Computed values

## MoWTaHf in No. 6
PBEsol results
remark: without LO-TO splitting
ω$_{max}$(Γ): 202 cm^-1

## CoPt7Ge2 in Cm
r²SCAN results
calculated E$_g$: 0.00 eV

## RbMg4P3 in P4/mmm
r²SCAN results
wavenumber of the lowest-lying optical phonon at the Brillouin zone centre (negative if imaginary): 39.95 cm^-1
direction-averaged lattice contribution to the thermal conductivity at 300 K: 2.936 W/m-K
κ$_L$ (⊥ c, 300 K): 4.008 W/m-K
κ$_L$,c(300 K): 0.792 W/m-K
mean κ$_{lat}$ of the monoisotopic crystal at T = 300 K: 2.999 W/m-K

## Co$_3$TaTi$_4$ in No. 123
PBEsol results
DOS near E$_F$ (about ±0.2 eV): 1.015 states/eV per atom
VRH shear modulus G: 56.84 GPa
modulus of elasticity (Hill average): 154.7 GPa
c$_{11}$: 262.2 GPa
c$_{12}$: 153.1 GPa
c$_{13}$: 151.1 GPa

## Lu$_2$TeH$_4$ in No. 166
MACE-MPA-0 (machine-learned potential) results
wavenumber of the lowest-lying optical phonon at the Brillouin zone centre (negative if imaginary): 66.23 cm^-1

## PdB in No. 63
r2SCAN-L results
remark: doubtful: it relaxed to a cell whose proportions differ from the given one's by over 8%
volume per atom: 10.9 A^3/atom

## RuTi2 in I4/mmm
HSE06 results
volume per atom: 15.0 A^3/atom

## ZnAuNiY in No. 160, +0.75% equibiaxial strain in (0001)
PBEsol results
remark: without LO-TO splitting
ω$_{max}$(Γ): 212 cm^-1

## BaSrNBr in R3m
LAK results
heat of formation: -1.51 eV atom⁻¹

## Al$_3$Ga$_2$N$_3$P$_2$ in No. 160
r2SCAN+SOC results
heat of formation: -0.69 eV atom⁻¹

## Ti2CAs in R3m
r²SCAN results
bulk resistivity at room temperature: 34.7 micro-ohm cm

## Mg4SnSiO8 in F-43m
PBEsol results
static relative permittivity: 9.5

## SrBePH in P3m1
PBEsol results
heat of formation: -0.80 eV atom⁻¹

## AlCsH$_2$ in No. 63
r²SCAN results
calculated E$_g$: 1.03 eV

## MnLaAsO$_6$ in No. 149
r²SCAN results
total magnetic moment per atom: 0.33 μ_B/atom

## NiTiLaAs$_2$ in No. 119
PBEsol results
wavenumber of the lowest-lying optical phonon at the Brillouin zone centre (negative if imaginary): 82.53 cm^-1

## BaPdAgZn in R3m
PBEsol results
remark: without LO-TO splitting
ω$_{max}$(Γ): 186 cm^-1

## Ga$_2$SbBi in No. 115
r²SCAN results
K$_0$: 47 GPa

## BaRh2GaAs in I4mm
optB88-vdW results
DOS near E$_F$ (about ±0.2 eV): 0.321 states/eV per atom

## Sc$_4$NS$_3$ in No. 65, lattice fixed to that of Sc$_4$BS$_3$
PBEsol results
calculated E$_g$: 0.00 eV

## GaCaAsO in No. 186, lattice fixed to that of CaAlAsO
r2SCAN+D3(BJ)-ATM results
wavenumber of the lowest-lying optical phonon at the Brillouin zone centre (negative if imaginary): 63.75 cm^-1
average high-frequency dielectric constant: 6.910
static refractive index n(0) averaged over directions: 2.629
n$_e$ − n$_o$: -0.568

## ThSi2-type yttrium disilicide, +3% uniaxial deformation along [100]
r²SCAN results
unit cell dimension c: 14.17 Å
ρ: 4.164 g/cm³
average nearest-neighbor distance: 2.585 Å
minimum first-shell distance around Si: 2.340 Å
longest center-to-vertex distance in the Si coordination polyhedron: 2.362 Å
mean transverse strain ε$_{trans}$: -1.193 %
measured: unstrained YSi2 (alpha-ThSi2 type, I41/amd): a = 4.04, c = 13.42 Å; unstrained YSi2 (tetragonal, I41/amd): density 4.39 g/cm³ (theoretical density)

## TiAl3-type InPd$_3$ in No. 139, at a pressure of 5 GPa
PBEsol results
remark: without LO-TO splitting
ω$_{max}$(Γ): 221 cm^-1

## antimonselite (antimony triselenide)
LDA results
heat of formation: -0.27 eV atom⁻¹
measured: formation enthalpy -127.6 kJ/mol (orthorhombic, 298 K)

## AlZnSbTe in No. 160
PET-OMat-S (machine-learned potential) results
volume per atom: 29.9 A^3/atom

## W$_2$YCsO$_8$ in No. 164
PBEsol results
wavenumber of the lowest-lying optical phonon at the Brillouin zone centre (negative if imaginary): 34.69 cm^-1
average high-frequency dielectric constant: 2.823
static refractive index n(0) averaged over directions: 1.680
n$_e$ − n$_o$: -0.046

## Ga$_2$AlZn$_3$Y$_6$ in No. 71, +1.2% uniaxial deformation along [001]
PBEsol results
wavenumber of the lowest-lying optical phonon at the Brillouin zone centre (negative if imaginary): 54.67 cm^-1

## Pb2SnS2Te in P-3m1, +2.4% uniaxial strain along [0001]
HSE06 results
calculated E$_g$: 0.41 eV

## AlNiRuMo in No. 216
r2SCAN+rVV10 results
total magnetic moment per atom: 0.32 μ_B/atom

## TiW$_2$Si$_2$C$_5$ in No. 160, [0001] axis strained by +3%, remaining dimensions unchanged
HSE06 results
DOS near E$_F$ (about ±0.2 eV): 0.258 states/eV per atom
energy difference ΔE with respect to the unstrained lattice: 13.47 meV/atom
uniaxial stress (tension positive): 12.00 GPa

## Sn$_3$Co$_6$V$_2$Ti in No. 71
PBEsol+DMFT results
calculated E$_g$: 0.00 eV

## SnTi$_4$C$_2$Se in No. 187
HSE06 results
volume per atom: 13.9 A^3/atom